HISS + transition-state theory with r2SCAN prefactors run on H at an interstitial site in amorphous InGaZnO4 formed by cooling at 270 K/ps, 168-atom model no. 3 (remark: a learned potential made the glass; the activation energy is too high, to judge by measurements) finished: log10 of the defect diffusivity in cm²/s, charge +1, 100 °C = -23.6, log10 of the defect diffusivity in cm²/s, charge +1, 200 °C = -18.9, log10 of the defect diffusivity in cm²/s, charge +1, 300 °C = -15.8, log10 of the defect diffusivity in cm²/s, charge +1, 400 °C = -13.6